RPBE gives a single H adatom on Au(100) (remark: not checked against measurements) an adsorption energy relative to the free atom (negative = bound) of -2.069 eV.

DD-PBE0 on HSE06 geometries predicts that a substitutional O atom adjacent to a substitutional N atom (O(C)–N(C)) in cubic diamond (carbon) (charge 0, spin 1/2, about Cs symmetry, nucleus: N with 3 C at 1.44 to 1.46 Å, part of the defect, 2.98 Å from the atom with the most spin) has an isotropic ¹⁴N hfcc of 3.52 MHz, a dipolar hyperfine coupling T of ¹⁴N (A∥ = A_iso + 2T) of 0.46 MHz, a ¹⁴N nuclear quadrupole coupling constant of -8.05 MHz and an integrated spin magnetization in the atom's Voronoi volume of 0.006 electrons.

PBE0-D3(BJ)//ωB97X-D3(BJ) predicts that the product complex of the gas-phase ligand exchange RuF5 + SiH3N(CH3)2 → Ru(N(CH3)2)F4 + SiH3F (spin-3/2 state) (remark: not checked against measurements) has a H − H(separated reactants) at 298 K of -228.3 kJ/mol.

r2SCAN+rVV10 gives SiH3(NMe2) adsorbed on bare tetragonal W2N(001), of the β-Mo2N type (non-dissociative adsorption, θ = 0.68 nm⁻²) (remark: partly dissociated, with a bond stretched by over 18%; the surface is metastable, as it has a lower form; at best metastable, as a reacted form is lower in r2SCAN+rVV10) a min. d(Si–W), adsorbate Si to surface W of 2.61 Å, a min. d(N–W), adsorbate N to surface W of 2.25 Å, a min. d(Si–N), adsorbate Si to surface N of 2.03 Å, a min. d(H–W), adsorbate H to surface W of 1.85 Å, a largest change in Si-H bond length on adsorption of 0.301 Å and a largest change in Si-N bond length on adsorption of 0.268 Å.

r2SCAN on HSE06 geometries gives a S-for-O substitution (S(O)) in monoclinic zirconium(IV) oxide (P2_1/c, No. 14) (charge +1, spin 1/2, on the O site with 3 Zr at a mean 2.09 Å, about C1 symmetry, nucleus: O with 4 Zr at 2.18 to 2.28 Å, 2.86 Å from the atom with the most spin) (remark: this charge is never the stable one; in a test radical the isotropic part was over 25% off the all-electron value) a ¹⁷O isotropic hyperfine coupling constant of -19.4 MHz and a ¹⁷O anisotropic HFCC A_aniso (A∥ = A_iso + 2A_aniso) of -7.83 MHz.

r2SCAN+rVV10 predicts that a ferroelectric Pca2_1 Hf0.5Zr0.5O2(001) film sandwiched between W(110) electrodes under short-circuit conditions (film 8 cation planes thick, ordered alloying, bcc W at the film's in-plane lattice constant, sharp monodomain, cubic fluorite reference for P, Pt monolayer substituting the top electrode's film-side first plane) (remark: not checked against measurements; an electrode reconstructed) has a difference in electron barrier height averaged over both contacts (upward minus downward polarisation) of 0.28 eV, an energy of the up-polarized state relative to the down-polarized state of -1.10 J/m^2 and a V_TE at which both polarities are equally favorable in energy (first-order estimate) of 0.89 V.

r2SCAN meta-GGA gives an interstitial H atom adjacent to a Si monovacancy (H(i)–V(Si)) in α-quartz silicon(IV) oxide (P3_221, No. 154) (μ_tot(q = +1) = 2 μB, μ_tot(q = 0) = 1 μB) (remark: one vibration describes it poorly; from an extrapolated curve; such values missed their lab check) a HR factor, q = +1, starting at the q = 0 geometry of 41.

RPBE ΔSCF on r2SCAN+rVV10 geometries gives a C atom (bonded to 3 H and C) of intact adsorbed Si(nPr)(OMe)3 on pristine Ru(0001) (θ = 0.63 nm⁻²) (remark: its lab check passed, but had no case like this) a BE(C 1s) relative to the Fermi edge with single-line experimental calibration of 284.53 eV.

HSE06 on r2SCAN geometries predicts that an O atom (bonded to 4 In; 2.76 Å from the defect) at an O vacancy (charge 0; the missing O was bonded to 3 In; nearest metals In at 1.5 Å, In at 2.3 Å, In at 2.8 Å, In at 3.8 Å and In at 3.9 Å) in amorphous indium gallium zinc oxide with an atomic ratio of In:Ga:Zn = 4:1:1 (remark: such values missed their lab check; a learned potential made the glass; includes a lasting rearrangement of the glass; the sign means little, as η is near 1) has a ¹⁷O quadrupolar coupling constant C_Q of -2.26 MHz.

r2SCAN+rVV10 gives adsorbed RuO4 on fluorinated bixbyite-phase In2O3(111) with a bridging F density of 3.4 nm⁻² (non-dissociative adsorption, θ = 0.56 nm⁻²) (remark: not checked against measurements) an E_slab+ads − E_slab − E_ads,free of -1.03 eV.

HSE06 on r2SCAN geometries predicts that an O atom (bonded to 2 In and 2 Zn; 2.89 Å from the defect) at an O vacancy (charge +2; the missing O was bonded to 2 In and 2 Zn; nearest metals In at 2.4 Å, In at 2.7 Å, Zn at 2.7 Å, Zn at 2.7 Å and Zn at 2.7 Å) in a-In-Zn-O (cation ratio In:Zn = 1:1) (remark: such values missed their lab check; a learned potential made the glass; the sign means little, as η is near 1) has a ¹⁷O quadrupolar coupling constant C_Q of -2.17 MHz.

ωB97M-V//ωB97X-D3(BJ) gives the product complex of the gas-phase ligand exchange Rh(acac)(cod) + SiH3N(CH3)2 → Rh(N(CH3)2)(cod) + SiH3OC(CH3)(CHC(CH3)(O)) (singlet; acac: acetylacetonate, cod: 1,5-cyclooctadiene) (remark: not checked against measurements) a H − H(separated reactants) at 298 K of -30.9 kJ/mol.

DD-r2SCAN predicts that Al on N's site in wurtzite AlN (P63mc) (net spin 2 μB at charge 0 and 1 μB at charge -1) (remark: such values missed their lab check) has an emission FWHM at 0 K for electron capture in charge state 0 of 0.49 eV and a PL FWHM (0 K, hole capture, initial charge -1) of 0.50 eV.

optB88-vdW//rev-vdW-DF2 gives HCHO_ad on the iridium (111) facet already bearing Cp ligands at a surface density of 1.9 nm⁻² (slab area 1.61 × 10⁻¹⁴ cm² per cell) (remark: the same calculation in rev-vdW-DF2 missed its lab check on clean surfaces; the layer has a lower arrangement that the search missed) a chemisorption or physisorption energy (negative if bound) of -1.02 eV.

DD-r2SCAN predicts that In on Ga's site next to interstitial Ga in wurtzite GaN (P63mc) (in its lowest form at each charge) (remark: not checked against measurements) has a minimum principal component of the elastic dipole tensor, charge state +1, Fermi level at the valence band maximum (positive for expansion) of 23.3 eV, an intermediate principal value of the elastic dipole tensor (positive = expansive) for charge state +1, Fermi level at the VBM of 31.6 eV and a largest principal value of the elastic dipole tensor in charge state +1 with the Fermi level at the VBM (positive for lattice expansion) of 47.6 eV.

r2SCAN meta-GGA gives VSi2 (P6222) (C40 structure, in tension along [0001], other stresses relaxed) (remark: run without spin, though a magnetic state lies lower at the highest stress) a transverse strain along [2-1-10] at 15% tensile strain of -1.9 %, a transverse strain along [2-1-10] at 17.5% tensile strain of -2.1 %, a transverse strain along [2-1-10] at 20% tensile strain of -2.4 %, a transverse strain along [2-1-10] at 22.5% tensile strain of -2.6 % and a transverse strain along [2-1-10] at 25% tensile strain of -2.9 %.